Simulation summary

GGA-PBEsol predicts that cubic mercuric fluoride (remark: without LO-TO splitting) has a highest zone-center phonon of 239 cm⁻¹.
SCAN predicts that Ru₂Si (P6̄2m) has a density of states within about 0.2 eV of the Fermi level of 0.636 states/eV per atom.